{"formula": "Ba2CdSrTe4", "sg": "P2/m", "xc": "DFT-PBEsol", "formation energy per atom [eV atom⁻¹]": -1.32}